According to HSE06, the (010) surface of In2Al2PSb3 (space group Cm) (4.4 Å film) has an ionization potential of 5.54 eV.
According to r2SCAN, the (100) surface of YCuOSe (space group P4/nmm) (3.8 Å film) has an ionization potential of 4.15 eV.
According to vdW-DF, a (100)-oriented surface of CuYSTe (space group P2_1/c) (12.4 Å thick) has an ionization potential of 4.14 eV.
At the r2SCAN+rVV10 level, a sheet of Zr2Pt3Se10 (space group C2/m) (2 layers) shows an ionization potential of 5.58 eV.
At the HSE03 level, a (100)-oriented surface of GaIn4P5 (space group I-4) (18.3 Å thick) shows an ionization potential of 4.82 eV.
According to HSE06, a (100)-oriented surface of NbAgSe3 (space group Cmcm) (6.9 Å thick) has an ionization potential of 5.84 eV.
According to HSE06, a (100)-oriented surface of AlIn2PSb2 (space group I-4m2) (4.4 Å thick) has an ionization potential of 5.21 eV.
According to r2SCAN+D3(BJ), a (010)-oriented surface of Cd2CaCs2S4 (space group C2/m) (8.4 Å thick) has an ionization potential of 4.19 eV.